Calculated properties

| Formula | Symmetry | Case | Method | Remark | Si-29 contact hyperfine constant [MHz] | Anisotropic ²⁹Si hyperfine constant b (A∥ = a + 2b) [MHz] |
|---|---|---|---|---|---|---|
| 4H-carborundum | P6₃mc, #186 | vanadium substituting for Si next to B substituting for C, 4H polytype, charge -1, spin 1/2, on the quasi-cubic site of C and the quasi-cubic site of Si, about Cs symmetry, nucleus: Si with 4 C at 1.85 to 1.89 Å, 3.1 Å from the atom with the most spin, mean of 2 alike | r2SCAN on HSE06 geometries | a mean over unlike nuclei or directions; sensitive to the k-mesh; the isotropic part lacks core polarization | -34.5 | -1.75 |